- Ga2InP3 in Imm2, 8 GPa: HSE06@PBE calculated Eg 2.0 eV
- AlSb in F-43m: LDA calculated Eg 1.2 eV; vs observed: band gap 1.65 eV (indirect)
- MgSnCS in R3m, on the lattice of MgSnCSe: HSE06 calculated Eg 0.0 eV
- Bi2TeI2, ultrathin sheet: r²SCAN calculated Eg 0.0 eV